compound & symmetry & case & theory & result \\
\hline
Ca5Pd4Au & P4/mmm & - & DFT (PBEsol) & cell volume per atom 21.2 Å³ per atom \\
monoclinic ordered Hf$_{0.5}$Zr$_{0.5}$SnS$_{4}$ & C2/m & - & PET-MAD-S 1.6+D3(BJ) (machine-learned potential) & transverse wave speed c$_{T}$ in a polycrystalline solid 2.468 km s⁻¹; Debye temperature from elastic wave velocities 286.2 K \\
tetragonal Ca$_{5}$Zn$_{4}$Ge(110) surface & P4/mmm & 5.1 Å film & PET-OMat-S (machine-learned potential) & surface energy γ 0.54 J m⁻² \\
hexagonal MgHf$_{4}$InC$_{2}$ & P$\bar{6}$m2 & Sn$_{In}$ defect, 1 in 4 & r2SCAN+SOC & electronic density of states near the Fermi level (within about 0.4 eV) 0.414 states/eV per atom \\